First-principles data

Calculations on an O atom (bonded to 2 In, 1 Ga and 1 Zn at 1.93 to 2.27 Å) (the higher in coupling of 2 such) in InGaZnO4 (amorphous) (no defects, quench #6) with LAK on r2SCAN geometries (remark: such values missed their lab check; a learned potential made the glass) yield an oxygen-17 quadrupolar coupling C_Q of 1.89 MHz.